Crystal & Space group & Theory & Result \\
\hline
chalcopyrite AgFeSe2 & - & r2SCAN & formation energy per atom -0.32 eV/atom \\
TaPt2 & I4/mmm & MACE-MPA-0 (machine-learned potential) & maximum zone-centre vibrational frequency of the computational cell 167.8 cm-1 \\